r2SCAN predicts that a platinum atom occupying a palladium lattice site (site 3 of 4) in Pd20Te7 (R-3) (1 of 20 replaced) has a density of states within about 0.4 eV of the Fermi level of 0.431 states/eV per atom.